monoclinic SnGe2Si3N8 [#6], under biaxial strain of +2.4% in the (001) plane by GLLB-SC -> theoretical minimum direct band gap 4.094 eV
Ga5AlP6 [Cm] by HSE06@PBE -> theoretical minimum direct band gap 2.428 eV